First-principles data

When orthorhombic CuFeGeO₄ [Imma, #74] is calculated with r2SCAN+rVV10, the volume is 10 Å³ per atom.

When Na3AgTe2 [R-3c] is calculated with DFT (r2SCAN), the formation energy is -0.8 eV per atom.

We ran DFT (r2SCAN) on tetragonal Ba₃EuBr₄F₄ [P4mm, #99] and found that its magnetic moment is 0.6 μB per atom.

When cubic NdRh₆InB₂ [Fm3̄m, #225] is calculated with DFT (r2SCAN), the density is 10.28 g/cm³ and the states at Fermi level is 0.643 per eV per atom.

We ran r2SCAN+D4 on triclinic S₂O₆I₄Cl₄ [P1̄, #2] and found that its density is 3.17 g/cm³ and its energy above competing phases is 65 meV/atom.

When tetragonal Sr₂MgH₂O₂ [I4/mmm, #139] is calculated with DFT (r2SCAN), the density is 4.22 g/cm³ and the cohesive energy is 4.15 eV/atom.

We ran DFT-PBE on cubic Ti₂C₃ [I4̄3d, #220] and found that its calculated band gap is 0.0 eV.

When tetragonal Han purple [I4/mmm, #139] is calculated with hybrid DFT (HSE06), the calculated band gap is 4.3 eV.

When Be2CoO3 [Cmc21] (double counting: following, kelvin: 600) is calculated with PBEsol+DMFT at 600 K, the magnetic ions' share of the states at the poorer edge of the gap by DMFT, taken as 0 if there is no gap or a wide band sets it is 83 % and the mean lasting moment of the Co atoms by DMFT is 2.9 μB.

When hexagonal GdPd₂Ga₃ [P6/mmm, #191] is calculated with DFT (r2SCAN), the largest atomic moment is 7.09 μB, the magnetisation is 0.00 T, the size of the spin polarisation at Fermi level is 0.0 % and the lead of parallel spins over the best other order is -3 meV per magnetic atom.

When orthorhombic Sr₂Fe₃O₆Br [Fmm2, #42] is calculated with DFT (r2SCAN), the magnetic moment is 0.0 μB per atom.

We ran a fit to the RPA's screening (on r2SCAN's bands) on cubic Tl₂SiCl₆ [Fm3̄m, #225] and found that its inverse range of the screening is 1.28 Å⁻¹.

When orthorhombic CrSO₃ [Pnma, #62] is calculated with DFT-PBE, the calculated least direct gap is 1.71 eV.

When RbCuO2 [Cmcm] is calculated with r2SCAN+rVV10, the magnetic moment is 0.0 μB per atom.

We ran DFT (r2SCAN) on tetragonal EuRh₂H₄ [I4₁/a, #88] and found that its bulk modulus is 99 GPa.

We ran DFT (r2SCAN) on BaMn2Sn2 [I4/mmm] and found that its magnetic moment is 0.0 μB per atom.

We ran GW (G0W0 from r2SCAN) on Zn4Te3S [P-43m] (start: r²SCAN) and found that its calculated band gap is 2.4 eV.

When orthorhombic zinc aluminum telluride [Cmc2₁, #36] is calculated with hybrid DFT (HSE06), the calculated least direct gap is 2.33 eV.

When TlLuS2 [R-3m] is calculated with hybrid DFT (HSE06), the calculated least direct gap is 3.22 eV.

When tetragonal copper chromite [I4₁md, #109] is calculated with DFT (r2SCAN), the formation energy is -2.0 eV per atom. In experiments on CuCr2O4 (I41/amd), the formation enthalpy is -1293 kJ/mol (298 K).

When Ba3Cd2Sb2Te2 [P-3m1] is calculated with r2SCAN+rVV10, the formation energy is -1.3 eV per atom.

When tetragonal Mn₅N₃ [I4/mmm, #139] is calculated with DFT (r2SCAN), the density is 6.13 g/cm³, the cohesive energy is 4.32 eV/atom and the states at Fermi level is 0.307 per eV per atom.

We ran hybrid DFT (HSE06) on hexagonal silver selenide [P6₃/m, #176] and found that its calculated least direct gap is 2.51 eV. In experiments on Ag2Se (P212121), the band gap is 0.07 eV (approximate).

We ran r2SCAN+U on orthorhombic manganese uranate [Imma, #74] and found that its magnetic moment is 0.8 μB per atom.